Hf4C2SbS [P-6m2]; r2SCAN; formation energy: -1.2 eV/atom
PtBi2Se [R-3m]; r²SCAN+rVV10; formation energy: -0.3 eV/atom
Mg3NiPd2 [P-3m1]; r2SCAN; formation energy: -0.5 eV/atom
CaLa5Zn3 [P6_3/mcm]; r2SCAN; formation energy: -0.2 eV/atom
Nb4Fe2In5 [P2/m]; r2SCAN; formation energy: 0.0 eV/atom
Zr3Ag2 [I4/mmm]; r2SCAN; formation energy: 0.0 eV/atom
BaAg(SeO3)2 [C2/c]; r2SCAN; formation energy: -1.3 eV/atom
C2H12N2O16S3U2 [P1]; r²SCAN+rVV10; formation energy: -1.4 eV/atom
Mg3Hf2Ni2 [Cmmm]; r2SCAN; formation energy: -0.3 eV/atom
Hf2TiNi2Pd2As4 [Pm]; r2SCAN; formation energy: -0.8 eV/atom
Sc5Mg2Ag2Zn [P4/mbm]; r2SCAN; formation energy: -0.1 eV/atom
Sb2AsTe [R-3m]; r²SCAN+rVV10; formation energy: 0.0 eV/atom
Fe2Pd5Pt4 [P2/m]; r2SCAN; formation energy: -0.1 eV/atom
Rb3InI4 [Cmmm]; r²SCAN+rVV10; formation energy: -1.4 eV/atom
Au2SnSb [R-3m]; r2SCAN; formation energy: -0.1 eV/atom
Nb2Mo2AlC3 [P6_3/mmc]; r2SCAN; formation energy: -0.4 eV/atom
double hexagonal close-packed Y; r2SCAN; formation energy: 0.0 eV/atom
Sr2SnSe5 [P2_12_12]; r²SCAN+rVV10; formation energy: -1.4 eV/atom
CuAg8Zn2 [C2/m]; r2SCAN; formation energy: 0.0 eV/atom
SnS2 [Ibam]; r²SCAN+rVV10; formation energy: -0.4 eV/atom; vs measured: SnS2 (P-3m1): formation enthalpy = -153.6 kJ/mol, or -0.5307 eV/atom (298 K)
W2OF8 [P2/c]; r²SCAN+U+rVV10; formation energy: -2.6 eV/atom
K3Li2CdF9 [P-3m1]; r2SCAN; formation energy: -2.5 eV/atom
YAgNpS4 [Imma]; r²SCAN+rVV10; formation energy: -1.6 eV/atom
Pd14AuGe [Amm2]; r2SCAN; formation energy: -0.1 eV/atom
FeCo5Al6 [Cmmm]; r2SCAN; formation energy: -0.5 eV/atom
LaCo2P2 [P4/nmm]; r2SCAN; formation energy: -0.9 eV/atom
TiPt12Zn3 [P4/mmm]; r2SCAN; formation energy: -0.5 eV/atom
La3Si2 [Immm]; r2SCAN; formation energy: -0.7 eV/atom
LaAgCu2F8 [I-4]; r²SCAN+U; formation energy: -2.6 eV/atom
ZrTiSb [Pnma]; r2SCAN; formation energy: -0.7 eV/atom
La8CuMn7O24 [Pm-3m]; r²SCAN+U; formation energy: -2.9 eV/atom
FeNi6Sn [P-6m2]; r2SCAN; formation energy: -0.1 eV/atom